First-principles data

the CH3C(C)C(C)CH2* + O* → CH2C(C)C(C)CH2* + OH* step on the (10-15) surface of Ru was studied in RPBE//rev-vdW-DF2, where its E_act vs. separately adsorbed reactants equals 1.81 eV.

N(CH3)2* + HCOOH* → HN(CH3)2* + HCOO* on Mo(111) was studied in rev-vdW-DF2 (remark: this method missed its lab check), where its E_act vs. separately adsorbed reactants equals 0.35 eV.